{"compound": "cubic BN", "space_group": "F-43m", "system": "V_B-V_N, charge +2, spin 1, about C3v symmetry, nucleus: B with 4 N at 1.53 to 1.58 Å, 1.53 Å from the atom with the most spin, mean of 3 alike", "method": "r2SCAN on HSE06 geometries", "remark": "in a test radical the isotropic part was over 25% off the all-electron value", "isotropic ¹¹B hyperfine coupling a [MHz]": -9.51, "axial ¹¹B hyperfine coupling b (A∥ = a + 2b) [MHz]": 1.06}
{"compound": "alpha-quartz SiO2", "space_group": "P3221", "system": "B_Si-Ge_Si, charge 0, spin 1/2, about C1 symmetry, nucleus: B with 3 O at 1.37 Å, part of the defect, 2.31 Å from the atom with the most spin", "method": "r2SCAN on HSE06 geometries", "remark": "in a test radical the isotropic part was over 25% off the all-electron value", "isotropic ¹¹B hyperfine coupling a [MHz]": -0.73, "axial ¹¹B hyperfine coupling b (A∥ = a + 2b) [MHz]": 1.40}